Q: What does r²SCAN give for orthorhombic Ti-V-Al compound Ti3VAl2 (Cmmm)?
A: The magnetization M is 0.13 Bohr magnetons per atom.

Task: estimate the r²SCAN result for tetragonal Fe-Rh-Sn compound Fe3Rh4Sn (P4/mmm).
Answer: magnetization M 0.49 Bohr magnetons per atom